{"formula": "aqueous-phase oxidation by the ClO⁻ anion of the Si-Si bond in SiHF-Si on a silicon (100) surface modeled by an edge of a ten-atom silicon cage with H termination", "case": "with 3 extra water molecules treated explicitly, 1 mol L⁻¹ etchant, oxidation via a multistep mechanism", "xc": "ωB97M-V/C-PCM//B3LYP-D4", "remark": "this method missed its lab check; the change with temperature is unreliable; only the oxidant's O transfer was searched, and its Cl transfer may be much faster", "lg(k/s⁻¹) per bond from Eyring theory at 80 °C and c(etchant) = 1 mol/L": 5.7}
{"formula": "hexagonal La₂O₃", "sg": "P3̄m1", "case": "Si-Zr pair (Si(La)–Zr(La)), charge +1, spin 1/2, about Cs symmetry, nucleus: O with 1 Zr at 2.04 Å and 3 La at 2.42 to 2.47 Å, 2.04 Å from the atom with the most spin, mean of 2 alike", "xc": "r2SCAN on HSE06 geometries", "remark": "this charge is never the stable one", "¹⁷O quadrupole coupling constant [MHz]": -0.54, "N↑ − N↓ in the atom's Voronoi cell [electrons]": 0.060}
{"formula": "antipolar o-ZrO₂ (001) film (Pbca, freestanding, 6 cation layers thick)", "case": "10.1 × 5.3 × 5.1 Å indexing cell, bare, 1 Zr replaced by La and 1 H in interstitial sites per 53 Å² cell, dopants in the top cation layer", "xc": "one-shot HSE06 on r2SCAN+rVV10 orbitals and geometries", "remark": "not checked against measurements; includes a lasting rearrangement of the host", "energy to dissolve hexagonal La₂O₃ along with H₂O in the host and precipitate monoclinic ZrO₂ [eV per La]": -2.102}
{"formula": "interstitial Sc in 42% H a-SiC:H", "case": "most stable site in each amorphous cell, cell-averaged", "xc": "DD-PBE0 on r2SCAN geometries", "remark": "not checked against measurements; the glass is a bond-switching model; charge or spin leaves the guest in some cells; a charge between them is left out, as it didn't stay on the guest", "(+3/+1) charge transition level above the VBM [eV]": 0.33}
{"formula": "aqueous oxidation of the Si-Si bond of Si(OH)3-SiH2BH3⁻ (a cluster model of boron-doped silicon) by H2O2", "case": "oxidation by a one-step mechanism, 1 mol dm⁻³ etchant, 3 explicit water molecules added", "xc": "PBE0-D3(BJ)/SMD//B3LYP-D4", "remark": "this method missed its lab check", "Gibbs energy change ΔG for forming the prereaction complex from the separated reactants at 25 °C [kJ/mol]": 13.2, "ΔG‡ (separated-reactant reference), 2 Si-O bonds form while Si-Si and O-O break and 3 H transfer, 25 °C [kJ/mol]": 107.7, "product-complex free energy at 25 °C, referenced to the free reactants [kJ/mol]": -514.5}
{"formula": "the gas-phase protolysis PtF6 + (CH3)2NNH2 → Pt(CH3N(CH3)NH)F5 + HF", "xc": "r2SCAN-D4//ωB97X-D3(BJ)", "remark": "the same calculation in ωB97M-V missed its lab check on transition metals' reaction enthalpies; strong spin-orbit coupling is left out", "ΔHr(T = 298 K) [kJ/mol]": -357.1}
{"formula": "gaseous CrCl2", "case": "name: chromium dichloride", "xc": "G0W0@ωB97X-D3(BJ)//ωB97X-D3(BJ)", "remark": "not checked against measurements", "electron binding energy of occupied level 1, numbered downward from the highest with degenerate levels taken together [eV]": 10.2, "electron binding energy of occupied level 2, numbered downward from the highest with degenerate levels taken together [eV]": 10.4, "electron binding energy of occupied level 3, numbered downward from the highest with degenerate levels taken together [eV]": 11.4, "electron binding energy of occupied level 4, numbered downward from the highest with degenerate levels taken together [eV]": 11.9, "electron binding energy of occupied level 5, numbered downward from the highest with degenerate levels taken together [eV]": 12.2, "electron binding energy of occupied level 6, numbered downward from the highest with degenerate levels taken together [eV]": 12.5}
{"formula": "polar orthorhombic HfO₂ (space group 29) with cation-site La at 6.25% and compensating O vacancies on 1.56% of the O sublattice", "case": "coherent with the (111) plane of the polar phase at -3% biaxial strain, in its own most stable orientation, one SQS supercell (Hf₃₀La₂O₆₃)", "xc": "r2SCAN+rVV10", "ECN(La)": 6.9, "average bond distance of La to its bonded neighbors [Å]": 2.386, "ECN(Hf)": 6.6, "average bond distance of Hf to its bonded neighbors [Å]": 2.107, "ECN(O)": 3.3, "average bond distance of O to its bonded neighbors [Å]": 2.112}
{"formula": "Ti-alloyed polar Pca2₁ Hf₀.₇₅Zr₀.₂₅O₂ with Ti on 3.12% of cation sites", "case": "stress-free, one SQS (Hf₂₃Zr₈TiO₆₄), homogeneous switching, polar layers become spacers and spacers become polar", "xc": "r2SCAN+rVV10", "remark": "not checked against measurements", "energy offset of the reversed-polarization state from the starting state, without dopant migration [meV per formula unit]": -0.6, "Ps along c (ΔP/2) [μC/cm2]": 53.9}
{"formula": "reaction Al(CH₃)₂* + ZrI₄* → Al(CH₃)₂I* + ZrI₃* on Al-terminated D023-ZrAl₃(110)", "xc": "harmonic transition-state theory on optB88-vdW//rev-vdW-DF2", "remark": "the same calculation in rev-vdW-DF2 missed its lab check on barriers; close to its periodic image, so may depend on the cell's size; only an estimate, as no saddle converged", "log10 of the forward rate constant in s⁻¹ at 200 °C, per site at unit coverages": 6.0, "log10 of the forward rate constant in s⁻¹ at 300 °C, per site at unit coverages": 7.0, "log10 of the forward rate constant in s⁻¹ at 400 °C, per site at unit coverages": 7.8, "log10 of the reverse rate constant in s⁻¹ at 300 °C, per site at unit coverages": 9.5}
{"formula": "cubic BeSe", "sg": "F4̄3m", "case": "under (111)[11̄0] shear, all other stress components relaxed", "xc": "r²SCAN", "strain along the plane normal under 21% shear [%]": 0.8, "strain along the plane normal under 24.5% shear [%]": 0.9, "strain along the plane normal under 28% shear [%]": 0.9, "strain along the plane normal under 31.5% shear [%]": 1.0, "strain along the plane normal under 35% shear [%]": 1.1, "strain along the plane normal under 36.8% shear [%]": 1.4}
{"formula": "Si", "case": "As-Cl pair (As(Si)–Clᵢ), total magnetization (μB): 0 for q = +2, 1 for q = +1", "xc": "r²SCAN", "remark": "one charge is never the lowest (negative U); the pair isn't bound at some charges; such barriers missed their lab check, and real ones can be far lower", "Marcus barrier for electron capture in charge state +2 [eV]": 0.12, "activation barrier for capture of a hole at charge +1, Marcus model [eV]": 0.03}